Calculated properties

Al2 Mg1 Se4 (I-4) by WC -> calculated band-gap energy 2.60 eV
Ca1 La1 Ni1 Rh1 (Amm2) by r2SCAN meta-GGA -> frequency of the lowest Γ-point optical mode (negative values denote imaginary frequencies) 74.90 cm^-1